Computed values

## Nb3Zn2 (I4/mmm)
MACE-MPA-0 (machine-learned potential) results
elastic stiffness coefficient c44: 22.09 GPa
isotropic Poisson ratio (VRH): 0.377

## HfCu (Pmma)
HSE results
V/N: 17.0 Å³/atom

## W, +1% uniaxial strain along [111], other dimensions held
r²SCAN results
room-temperature resistivity: 5.2 uOhm cm
observed: unstrained W (Im-3m): resistivity = 5.51 μΩ cm (293 K, wire)

## AlPS2Se2 (C2)
N12 results
remark: doubtful
mh* (harmonic average over directions): 1.363 m0